{"compound": "aluminum gallium antimonide AlGa3Sb4", "space_group": "P-43m, no. 215", "system": "Sb-site Ge, 25% Ge", "method": "r2SCAN+D3(BJ)", "remark": "doubtful", "net magnetic moment of the simulation cell (spin only) [μ_B]": 0.343, "maximum atom-resolved spin moment [μ_B]": 0.032}